First-principles data

Crystal  Space group  Theory  Polycrystalline transverse sound velocity [km/s]  Debye temperature derived from elastic moduli [K]
Sb$_4$N$_6$O  No. 58  DFT (PBEsol)  2.206  265.9
KAuCdTe2  P2/c  r2SCAN meta-GGA  0.958  98.19